rhombohedral Ba$_2$ScBiO$_6$ [R$\bar{3}$], +2% biaxial strain in the (0001) plane | r2SCAN meta-GGA (remark: without LO-TO splitting) | ω$_{max}$(Γ) 680 1/cm
rhombohedral CoNiGe$_4$ [R$\bar{3}$m], at 5 GPa | r2SCAN meta-GGA (remark: without LO-TO splitting) | ω$_{max}$(Γ) 265 1/cm
monoclinic ordered Zn$_{0.5}$Cd$_{0.25}$Hg$_{0.25}$S$_{0.75}$Se$_{0.25}$ [Pm], +1.2% biaxial strain in the (001) plane | DFT (PBEsol) (remark: without LO-TO splitting) | ω$_{max}$(Γ) 307 1/cm
orthorhombic Pd$_3$Cu$_5$ [Cmmm], +1.6% uniaxial strain along [001] | SevenNet-0 (machine-learned potential) (remark: without LO-TO splitting) | ω$_{max}$(Γ) 218 1/cm
Ra2SrHf2O7 [I4/mmm] | DFT (PBEsol) (remark: without LO-TO splitting) | ω$_{max}$(Γ) 737 1/cm
trigonal AlSiCN [P3m1], +1.5% biaxial strain in the (11-20) plane | r2SCAN meta-GGA (remark: without LO-TO splitting) | ω$_{max}$(Γ) 788 1/cm
trigonal CsK$_2$I$_3$ [P$\bar{3}$m1] | DFT-LDA (remark: without LO-TO splitting) | ω$_{max}$(Γ) 138 1/cm
rhombohedral La$_2$TiInO$_6$ [R$\bar{3}$] | DFT (PBEsol) (remark: without LO-TO splitting) | ω$_{max}$(Γ) 644 1/cm
ScAg2Zn [Fm-3m] | HSE06 hybrid DFT (remark: without LO-TO splitting) | ω$_{max}$(Γ) 218 1/cm
Ca2AgGa [Fm-3m] | SevenNet-0 (machine-learned potential) (remark: without LO-TO splitting) | ω$_{max}$(Γ) 164 1/cm
L10 NbIr | PBEsol+SOC (remark: without LO-TO splitting) | ω$_{max}$(Γ) 209 1/cm
ScPdCoIn [F-43m] | PET-OMat-S (machine-learned potential) (remark: without LO-TO splitting) | ω$_{max}$(Γ) 222 1/cm
rhombohedral ordered Sn$_{0.125}$Ge$_{0.625}$Si$_{0.25}$ [R3m] | PET-MAD-S 1.6 (machine-learned potential) (remark: without LO-TO splitting) | ω$_{max}$(Γ) 466 1/cm
cubic Ti$_2$NiAg [Fm$\bar{3}$m] | PET-OMat-S (machine-learned potential) (remark: without LO-TO splitting) | ω$_{max}$(Γ) 212 1/cm
hexagonal vanadium dioxide [P6$_3$mc] | rVV10 (remark: without LO-TO splitting) | ω$_{max}$(Γ) 607 1/cm; vs expt.: VO2 (low-temperature phase, P21/c): highest zone-centre phonon 710 cm⁻¹ (infrared-active, E perpendicular to a_m, infrared spectroscopy)
tetragonal EuAgTeF [P4/nmm], on the lattice of EuAgSeF | DFT (PBEsol) (remark: without LO-TO splitting) | ω$_{max}$(Γ) 290 1/cm
cubic Mg$_6$HfO$_8$ [Fm$\bar{3}$m] | DFT (PBEsol) (remark: without LO-TO splitting) | ω$_{max}$(Γ) 675 1/cm
tetragonal Al$_6$PAs$_3$Sb$_2$ [P$\bar{4}$m2] | PET-OMat-S (machine-learned potential) (remark: without LO-TO splitting) | ω$_{max}$(Γ) 394 1/cm
Al6PAs5 [C222], -0.75% biaxial strain in the (001) plane | r2SCAN meta-GGA (remark: without LO-TO splitting) | ω$_{max}$(Γ) 426 1/cm
monoclinic gadolinium pyrosilicate [C2/m], +0.75% biaxial strain in the (100) plane | MACE-MPA-0 (machine-learned potential) (remark: without LO-TO splitting) | ω$_{max}$(Γ) 1021 1/cm
Ti2IClBr4 [Pm] | r2SCAN+D3(BJ) (remark: without LO-TO splitting) | ω$_{max}$(Γ) 358 1/cm
cubic RuCuGa$_2$ [Fm$\bar{3}$m] | DFT (PBEsol) (remark: without LO-TO splitting) | ω$_{max}$(Γ) 194 1/cm
monoclinic ordered RbNa$_{0.5}$Li$_{0.5}$ZnO$_2$ [Cm] | r2SCAN meta-GGA (remark: without LO-TO splitting) | ω$_{max}$(Γ) 608 1/cm
tetragonal Cs$_3$Au$_2$Br [P4/mmm] | DFT (PBEsol) (remark: without LO-TO splitting) | ω$_{max}$(Γ) 90 1/cm